- H2 adsorbed on α-cristobalite SiO2(101) with 2.4 OSiMe3 and 2.4 OH per nm², coverage 0.61 per nm², intact: rev-vdW-DF2//r2SCAN+rVV10 (remark: not checked against measurements; one of several forms of this termination) ΔE_ads (negative means binding) -0.11 eV
- H2S on a Si(100)-(2×1) slab whose dimers each hold one NH2 and one H, with all NH2 on the same side of the row, molecular adsorbate, areal density 0.85 nm⁻²: HSE06-D3//r2SCAN+rVV10 (remark: not checked against measurements) ΔE_ads (negative means binding) -0.39 eV